formula & space group & functional & shear modulus [GPa] & Young's modulus E [GPa] & Poisson ratio (ν) & ρ_calc [g cm⁻³] & hydrostatic bulk modulus [GPa] & universal anisotropy index A^U \\
\hline
SrAg2BS4 & I-42m & r²SCAN & 25.4 & 67.3 & 0.33 & 4.70 & 62.5 & 0.15 \\